Computed values

| formula | symmetry | system | method | remark | result |
|---|---|---|---|---|---|
| Si | - | nearest-neighbor In_Si–V_Si pair, in its lowest form at each charge | DD-r2SCAN | the spin is unsure | transition level above valence band (0/-1) 0.57 eV; pressure coefficient of the transition level's height above the valence band (0/-1) 1 meV/GPa; pressure coefficient of the transition level's depth below the conduction band (0/-1) -18 meV/GPa |
| 2H-WS2 | - | Bi_W defect | r2SCAN+rVV10 with HSE06 band edges | not converged with the cell's size; spin-orbit coupling matters here, and is left out; a charge may not be stable; a lower state may be missing; this method missed its lab check | transition level above valence band (-1/-2) 1.29 eV; transition level below conduction band (-1/-2) 0.29 eV |
| zinc-blende Si0.5Ge0.5 | F-43m | nearest-neighbor B_Ge–V_Si pair, an ordered alloy, net spin 2 μB at charge -1 and 1 μB at charge -2 | r2SCAN | the spin is unsure; the pair isn't bound at some charges; this method missed its lab check | transition level above valence band (-1/-2) 0.65 eV; transition level below conduction band (-1/-2) 0.12 eV |
| alpha-Si3N4 | - | Cr_Si defect, on the 6c site with 4 N neighbours at a mean 1.74 Å | r2SCAN with HSE06 band edges | less sure for a partly filled d or f shell; the host's gap may be too narrow; this method missed its lab check | transition level above valence band (+1/0) 0.90 eV; transition level below conduction band (+1/0) 5.24 eV; transition level above valence band (0/-1) 3.38 eV; transition level below conduction band (0/-1) 2.75 eV |
| 4H-SiC | - | Sr_Si defect, on the 2a site with 4 C neighbours at a mean 1.88 Å | G₀W₀@r2SCAN + r2SCAN relaxation energies | the host's gap may be too narrow; not converged with the cell's size; not checked against measurements | transition level above valence band (-1/-2) 1.96 eV |
| InGaZnO4 | P2/m | Fe_Ga defect, with its cations ordered, net spin 4 μB at charge +1 and 5 μB at charge 0 | HISS | this method missed its lab check | transition level above valence band (+1/0) 0.74 eV; transition level below conduction band (+1/0) 3.31 eV |
| ZrO2 | Pca21 | interstitial Ru | G₀W₀@r2SCAN + r2SCAN relaxation energies | a lower state may be missing; less sure for a partly filled d or f shell; the host's gap may be too narrow; not converged with the cell's size; not checked against measurements | transition level above valence band (+3/+2) 1.85 eV; transition level above valence band (+2/0) 3.46 eV; transition level above valence band (0/-2) 4.56 eV |
| monoclinic HfO2 | P21/c | interstitial N, net spin 0 μB at charge -1 and 1 μB at charge -2 | r2SCAN | one charge is never the lowest (negative U); this method missed its lab check | transition level above valence band (-1/-2) 3.49 eV; transition level below conduction band (-1/-2) 1.09 eV |